Within HSE06 on r2SCAN geometries, an In atom (bonded to 5 O at 2.07 to 2.23 Å) in low-density a-InGaZnO₄ (ρ = 5.53 g/cm³) (quenched, defect-free, sample ID 4) (remark: such values missed their lab check, which had only other elements; a learned potential made the glass) is found to have a quadrupole coupling C_Q of ¹¹⁵In of 133 MHz.
An In atom (bonded to 7 O; to 5 O without the defect; 3.30 Å from the defect) at interstitial H (charge -1; as a hydroxyl; nearest metals Ga at 2.5 Å, In at 2.7 Å, In at 3.0 Å, In at 3.0 Å and In at 3.3 Å) in amorphous multicomponent oxide with In, Ga and Zn cations in a mole ratio of 3:1:1 was studied in LAK on r2SCAN geometries (remark: such values missed their lab check, which had only other elements; a learned potential made the glass; it may ionize in a larger cell; metals trap two of the electrons, and in HSE06 such forms are almost never as stable as charge +1; includes a lasting rearrangement of the glass; the sign means little, as η is near 1), where its quadrupole coupling C_Q of ¹¹⁵In equals -228 MHz.
Within HSE06 on r2SCAN geometries, an In atom (bonded to 5 O at 2.04 to 2.18 Å) in amorphous In-Ga-Zn oxide (In:Ga:Zn = 4:2:3) (defect-free, quenched sample 1) (remark: such values missed their lab check, which had only other elements; a learned potential made the glass) is found to have a quadrupole coupling C_Q of ¹¹⁵In of 309 MHz.
Within LAK on r2SCAN geometries, an In atom (bonded to 6 O at 2.10 to 2.28 Å) in amorphous multicomponent oxide with In, Ga and Zn cations in a mole ratio of 10:1:1 (quenched, defect-free, sample ID 2) (remark: such values missed their lab check, which had only other elements; a learned potential made the glass) is found to have a quadrupole coupling C_Q of ¹¹⁵In of 79 MHz.
Within HSE06 on r2SCAN geometries, an In atom (bonded to 5 O; 3.20 Å from the defect) at interstitial H (charge -1; as H on metal; nearest metals Ga at 1.6 Å, Ga at 2.0 Å, Ga at 2.8 Å, In at 3.2 Å and In at 3.2 Å) in amorphous indium gallium oxide with an atomic In:Ga ratio of 1:1 (remark: such values missed their lab check, which had only other elements; a learned potential made the glass; usually not the lowest form at this charge) is found to have a quadrupole coupling C_Q of ¹¹⁵In of -268 MHz.
An In atom (bonded to 6 O at 2.09 to 2.45 Å) in amorphous multicomponent oxide with In, Ga and Zn cations in a mole ratio of 2:1:1 (quenched, defect-free, sample ID 5) was studied in r2SCAN with semicore states (remark: such values missed their lab check, which had only other elements; a learned potential made the glass), where its quadrupole coupling C_Q of ¹¹⁵In equals -212 MHz.
Within HSE06 on r2SCAN geometries, an In atom (bonded to 6 O at 2.10 to 2.30 Å) in amorphous multicomponent oxide with In, Ga and Zn cations in a mole ratio of 3:1:2 (quenched, defect-free, sample ID 7) (remark: such values missed their lab check, which had only other elements; a learned potential made the glass) is found to have a quadrupole coupling C_Q of ¹¹⁵In of 165 MHz.